Computed values

monoclinic Zr3HfGeSi in C2, no. 5 | HSE06 | density of states within about 0.4 eV of the Fermi level 0.396 states/eV per atom | highest zone-centre vibration of the computed cell 326.4 cm⁻¹ | energy of mixing from Hf4GeSi and Zr4GeSi in the I422 structure 0.424 meV/atom